DFT results

crystal; space group; system; method; remark; ¹¹⁹Sn isotropic hyperfine parameter [MHz]; anisotropic ¹¹⁹Sn hyperfine coupling constant b (A∥ = a + 2b) [MHz]
rutile O2Sn; P4_2/mnm, no. 136; (Al_Sn + Ga_Sn) complex, charge -1, spin 1/2, about Cs symmetry, nucleus: Sn with 6 O at 2.06 to 2.09 Å, 4.75 Å from the atom with the most spin; DD-PBE0 on HSE06 geometries; the isotropic part lacks core polarization; 15.5; 0.48